Computed values

orthorhombic hafnium zirconate [Pmmn, no. 59] was studied in GGA-PBE, where its E_f equals -3.5 eV per atom.

Within GGA-PBE, rhombohedral C1 K2 Si3 [R32, no. 155] is found to have an E_f of 0.5 eV per atom.

Within PET-OMat-S (machine-learned potential), ZrWN2 [Imm2] is found to have an E_f of -1.0 eV per atom.

orthorhombic gold sesquioxide [Fdd2, no. 43] was studied in GGA-PBE (remark: doubtful), where its E_f equals -0.1 eV per atom. Measurements on it find a formation enthalpy of -12.98 kJ/mol, or -0.02691 eV/atom (298 K).

Within LDA, rhombohedral Al2 Cd1 Mg1 Sc4 [R-3m, no. 166] is found to have an E_f of -0.4 eV per atom.

GeSi3O8 [R3m] was studied in AM05, where its E_f equals -2.3 eV per atom.

Within PET-MAD-S 1.6 (machine-learned potential), Sc5GaN6 [P2/m] is found to have an E_f of -1.9 eV per atom.

Within PBE+U, tetragonal F7 Fe2 K3 [I4/mmm, no. 139] is found to have an E_f of -2.8 eV per atom.

monoclinic Al1 Ga1 P4 Y2 [Cm, no. 8] was studied in GGA-PBE (remark: doubtful: it includes the strain energy of another functional's geometry), where its E_f equals -0.7 eV per atom.

Within GGA-PBEsol, orthorhombic Hg2 P2 Pb1 [Cmcm, no. 63] is found to have an E_f of 0.1 eV per atom.

Within AM05, hexagonal Al3 C4 Hf1 Zr1 [P-6m2, no. 187] (remark: doubtful: it includes the strain energy of another functional's geometry) is found to have an E_f of -0.5 eV per atom.

Within r²SCAN, monoclinic potassium tetrafluorocuprate(II) [C2/m, no. 12] (remark: doubtful: it includes the strain energy of another functional's geometry) is found to have an E_f of -2.5 eV per atom.

Within PBE+D3(BJ), hexagonal Mo2 S8 Ti1 V1 [P-6m2, no. 187] is found to have an E_f of -1.1 eV per atom.

Within optB88-vdW, trigonal S7 Se3 Zr5 [P3m1, no. 156] (remark: doubtful: it includes the strain energy of another functional's geometry) is found to have an E_f of -1.8 eV per atom.

Within MACE-MPA-0 (machine-learned potential), tetragonal Mg3 S2 Se1 [I-4m2, no. 119] is found to have an E_f of -1.4 eV per atom.

orthorhombic Co2 Pr1 Zn2 [Cmcm, no. 63] was studied in GGA-PBE, where its E_f equals -0.1 eV per atom.

Within r²SCAN, trigonal Cd1 Se3 Sn2 [P-3m1, no. 164] (remark: doubtful: it includes the strain energy of another functional's geometry) is found to have an E_f of -0.5 eV per atom.

LiRhIn2 [Fm-3m] was studied in GGA-PBEsol, where its E_f equals -0.4 eV per atom.

monoclinic Al1 In3 Sb4 [Cm, no. 8] (Cm ordered phase, 38% dissimilar pairs) was studied in GGA-PBEsol, where its E_f equals -0.1 eV per atom.

Within r²SCAN, tetragonal Hf2 O8 Ti1 Zr1 [I-42m, no. 121] is found to have an E_f of -3.7 eV per atom.

tetragonal tungsten digermanide [I4/mmm, no. 139] was studied in r²SCAN+D3(BJ), where its E_f equals 0.1 eV per atom.

Within optB86b-vdW, tetragonal technetium(IV) oxide [I4₁/amd, no. 141] is found to have an E_f of -1.3 eV per atom. Experiment gives TcO2 (P21/c) a formation enthalpy of -433.3 kJ/mol (298 K).

Within GGA-PBE, Zr2Mn12As7 [P-6] is found to have an E_f of -0.3 eV per atom.

HgGaO2 [Cmmm] was studied in WC (remark: doubtful: it includes the strain energy of another functional's geometry), where its E_f equals -1.1 eV per atom.